DFT results

We ran r2SCAN meta-GGA on In5NAs3Sb in R3m and found that its computed band gap is 0.0 eV.